DFT results

AlB2-type MoB2
functional: WC
density of electronic states g(E) within roughly 0.4 eV on either side of the Fermi level: 0.495 states/eV per atom

monoclinic Zn3Cd3Se5Te (space group Cm, monoclinic), Al dopant on a Cd site (Al_Cd) (site 2 of 3), 1 out of 9
functional: HSE06
computed largest gap near E_F: 1.626 eV
computed E_LUMO − E_HOMO: 0.000 eV

Ta2WMo2Si3 (space group C2/c), neutral Mo-on-Si antisite (next to 4 Mo, 2 Si and 4 Ta), 32-atom cell
functional: r2SCAN+D3(BJ)+SOC
density of electronic states g(E) within roughly 0.4 eV on either side of the Fermi level: 0.538 states/eV per atom

tetragonal Li2K2SeTe (space group P4mm, tetragonal)
functional: r2SCAN
a-axis length: 4.666 Å
lattice constant c: 7.499 Å

monoclinic AgPdF4(100) surface (space group C2/m, monoclinic), 10.7 Å thin film
functional: r2SCAN
remark: doubtful: it includes the strain energy of another functional's geometry
surface energy γ: 0.20 J m-2

Sc4IrNi2 (space group R-3m), neutral Sc vacancy (7-fold site), 28-atom cell
functional: r2SCAN
average outward relaxation of the first-neighbor shell around the defect: 0.049 Å
displacement d_max of the most displaced host atom: 0.385 Å

orthorhombic Ca2GeP2(100) surface (space group Cmc2_1, orthorhombic), 5.7 Å thin film
functional: PBEsol
surface energy γ: 0.81 J m-2

Ga2TeS (space group P2/m)
functional: SCAN
remark: doubtful: it includes the strain energy of another functional's geometry
formation energy: -0.53 eV/atom

Fe5PtPd3Ni (space group P4mm), (110) surface, 5.6 Å film
functional: r2SCAN
density of electronic states g(E) within roughly 0.2 eV on either side of the Fermi level: 0.637 states/eV per atom
degree of spin polarisation around E_F: -56.66 %
maximum site-projected spin moment: 3.467 μ_B

tetragonal Pt2Ta5Ti (space group P-4m2, tetragonal)
functional: HSE12s
computed electronic band gap: 0.00 eV

Al2CO (space group I-42d), (110) surface, 7.8 Å film
functional: LDA
CBM depth below vacuum: 4.07 eV

monoclinic KGeF2Cl (space group P2_1/m, monoclinic)
functional: PBEsol
a-axis length: 5.392 Å
unit-cell parameter b: 5.827 Å
lattice constant c: 7.095 Å
theoretical density: 2.871 g/cm^3
average nearest-neighbor distance ⟨d_NN⟩: 2.139 Å
interaxial angle β in the conventional cell: 106.0 degrees

orthorhombic SnAg2Ca (space group Pmmn, orthorhombic), Hf dopant on a Ca site (Hf_Ca), 1 out of 8
functional: LDA
remark: doubtful: it includes the strain energy of another functional's geometry
substitution energy: 1.31 eV

CoNi2Si6 (space group C2/m), (100) surface, 3.8 Å film
functional: PBEsol
density of electronic states g(E) within roughly 0.2 eV on either side of the Fermi level: 0.434 states/eV per atom

YbAl2Ge2, (0001) film, about 14 Å thick, with In for the outermost Al
functional: HSE06
computed electronic band gap: 0.00 eV

cubic NiRuY2(110) surface (space group Fm-3m, cubic), 7.1 Å thin film
functional: HSE06
E_vac − E_F: 3.60 eV